Simulation summary

formula & system & method & remark & O K-edge σ_abs at peak 1 of 4 [Mb] & oxygen K-edge photoabsorption cross section at peak 2 of 4 [Mb] & oxygen K-edge X-ray absorption cross section at peak 3 of 4 [Mb] & σ_peak (O K-edge, peak 4 of 4) [Mb] \\
\hline
amorphous InGaZnO4 of low density (5.24 g/cm³) & O atom (neighbours Ga at 1.85 Å (which has 4 O), Zn at 1.91 Å (3 O), Zn at 2.06 Å (4 O), Zn at 2.08 Å (3 O); 3.04 Å from the defect) at an O vacancy (charge 0; the missing O was bonded to 1 Ga and 3 Zn; nearest metals Ga at 1.6 Å, Zn at 1.7 Å, Zn at 2.5 Å, Zn at 2.6 Å and Zn at 3.7 Å), 1 eV broadening, energy scale calibrated to ZnO's measured peak & r2SCAN with half a core hole & not checked against measurements; a learned potential made the glass & 0.62 & 1.21 & 1.27 & 0.55 \\